the product complex of the gas-phase ligand exchange Ni(CH2CHCH2)Cp + SiH3N(CH3)2 → Ni(N(CH3)2)Cp + SiH3CH2CHCH2, singlet
functional: PW6B95-D3(BJ)//ωB97X-D3(BJ)
remark: not checked against measurements
ΔH_298 with respect to the isolated reactants: 58.4 kJ/mol

reactant complex of the gas-phase ligand exchange Pt(acac)2 + AlCl3 → Pt(acac)Cl + Al(acac)Cl2, singlet; acac: acetylacetonate
functional: ωB97M-V//ωB97X-D3(BJ)
remark: not checked against measurements
ΔH_298 with respect to the isolated reactants: -128.8 kJ/mol